DFT results

Y/Cl co-substituted tetragonal ZrO₂ of space group P42/nmc, with Y on 3.12% of cation sites and Cl on 1.56% of anion sites, relaxed lattice parameters and positions (zero stress), one Zr₃₁YO₆₃Cl SQS, no configurational averaging
functional: r²SCAN
remark: the same calculation in r2SCAN+rVV10 missed its lab check
energy relative to the polar o-phase (Pca2_1): 35.1 meV per formula unit

(Sr,Mo)-codoped HfO₂ in the non-polar Pbcn phase, with Sr on 6.25% and Mo on 6.25% of cation sites, relaxed lattice parameters and positions (zero stress), one Hf₂₈Sr₂Mo₂O₆₄ SQS, no configurational averaging
functional: GGA-PBEsol
remark: not checked against measurements
energy relative to the polar o-phase (Pca2_1): 32.8 meV per formula unit

t-phase Hf₀.₂₅Zr₀.₇₅O₂ (P42/nmc) with 12.5% Ga (cation-site basis) and 3.12% compensating O vacancies (O-site basis), relaxed lattice parameters and positions (zero stress), one Zr₂₁Hf₇Ga₄O₆₂ SQS, no configurational averaging
functional: r²SCAN
remark: the same calculation in r2SCAN+rVV10 missed its lab check; the polar phase is strongly distorted; the tetragonal cell is distorted, and is tetragonal only on average
energy relative to the polar o-phase (Pca2_1): -31.4 meV per formula unit

Ca/Mo-codoped ZrO₂ in the antipolar Pbca phase, 6.25 cation% Ca and 6.25 cation% Mo, relaxed lattice parameters and positions (zero stress), one Zr₂₈Ca₂Mo₂O₆₄ SQS, no configurational averaging
functional: HSE06 on r²SCAN+rVV10 geometries
remark: not checked against measurements
energy relative to the polar o-phase (Pca2_1): -1.3 meV per formula unit